Computed values

## Pd2In3Sn in Pn-3m, (110) surface
r²SCAN results
E<sub>surf</sub>: 0.9 J/m^2

## tetragonal ordered In<sub>0.5</sub>Al<sub>0.5</sub>Bi in I-42d, tetragonal
r²SCAN+rVV10 results
heat of formation: 0.0 eV per atom

## orthorhombic Mn<sub>2</sub>GaB<sub>2</sub> in Cmmm, orthorhombic
r²SCAN results
G: 105 GPa
modulus of elasticity in tension: 251 GPa

## hexagonal Hf<sub>3</sub>GaC<sub>2</sub> (0001) surface in P6<sub>3</sub>/mmc, hexagonal, slab: large
RPBE results
E<sub>ads</sub>(H) from RPBE: -1.28 eV

## CdIn3GeN5 in C2221, (011) surface
r²SCAN results
ionization potential (IP): 5.4 eV

## rhombohedral Gd<sub>6</sub>Y<sub>6</sub>Al<sub>16</sub>Si<sub>3</sub>O<sub>48</sub> in R3, rhombohedral
r²SCAN results
mass density: 5.23 g/cm^3
E<sub>compound</sub> − E<sub>competing</sub> phases: 31 meV per atom
E<sub>coh</sub> per atom: 6.74 eV per atom

## trigonal GaSiTe in P-3m1, trigonal
r²SCAN+D4 results
net magnetization: 0.0 μ_B/atom

## orthorhombic V<sub>2</sub>GaB<sub>2</sub> in Cmmm, orthorhombic
GGA-PBEsol results
mass density: 6.45 g/cm^3
E<sub>compound</sub> − E<sub>competing</sub> phases: 158 meV per atom
Fermi-level density of states: 0.81 per eV per atom

## WTe in P63/m
r²SCAN+rVV10 results
heat of formation: 0.0 eV per atom

## Gd16Ga8O35 in P1, neutral Ga vacancy, Ga-rich
r²SCAN results
defect formation energy: 3.2 eV

## triclinic Re2Se3S in P-1, interstitial hydrogen atom
the study of a defect (r²SCAN+rVV10, against HSE06's band edges) results
defect formation energy (DFE) with E<sub>F</sub> at the center of the band gap, under defect-favoring growth conditions: 1.21 eV
E<sub>f</sub>(H_i⁺, E<sub>F</sub> = E<sub>VBM</sub>): 0.34 eV

## monoclinic PbBi<sub>2</sub>CdMn<sub>4</sub>Al<sub>2</sub>O<sub>16</sub> (100) surface in Pm, monoclinic
r²SCAN+rVV10 results
E<sub>surf</sub>: 0.4 J/m^2

## NbTe in P63/m
r²SCAN results
calculated E<sub>gap</sub>: 0.0 eV

## rhombohedral CuSc<sub>3</sub>SiS<sub>7</sub> in R-3, rhombohedral
r²SCAN results
heat of formation: -1.5 eV per atom

## AsSeCl in P21/c
r²SCAN+rVV10 results
heat of formation: -0.4 eV per atom

## tetragonal NaZnSbSe<sub>4</sub> in I-4, tetragonal
r²SCAN+rVV10 results
G: 9 GPa
modulus of elasticity in tension: 24 GPa

## orthorhombic Na<sub>3</sub>Be<sub>2</sub>ZnP<sub>3</sub> in Cmcm, orthorhombic
HSE results
calculated lowest direct bandgap: 2.34 eV

## hexagonal Ta<sub>2</sub>Co<sub>3</sub>Ga (10-12) surface in P6<sub>3</sub>/mmc, hexagonal
r²SCAN results
E<sub>surf</sub>: 2.7 J/m^2

## monoclinic BiSbO<sub>2</sub>S in P2<sub>1</sub>/m, monoclinic
r²SCAN+D4 results
G: 16 GPa
modulus of elasticity in tension: 41 GPa

## rhombohedral ordered In<sub>0.5</sub>Ga<sub>0.5</sub>Te in R3m, rhombohedral
r²SCAN+rVV10 results
mass density: 5.53 g/cm^3
E<sub>compound</sub> − E<sub>competing</sub> phases: 24 meV per atom
E<sub>coh</sub> per atom: 3.07 eV per atom

## tetragonal MoC in I4<sub>1</sub>md, tetragonal
r²SCAN results
mean atomic volume: 10 A^3/atom

## CrV5F24 in P-1
PBE0 results
mean atomic volume: 15 A^3/atom

## orthorhombic Sc<sub>2</sub>Ni<sub>3</sub>ZnSb<sub>3</sub> in Imm2, orthorhombic
r²SCAN+rVV10 results
heat of formation: -0.7 eV per atom

## orthorhombic ScCrO<sub>3</sub> (021) surface in Pnma, orthorhombic
r²SCAN results
E<sub>surf</sub>: 1.9 J/m^2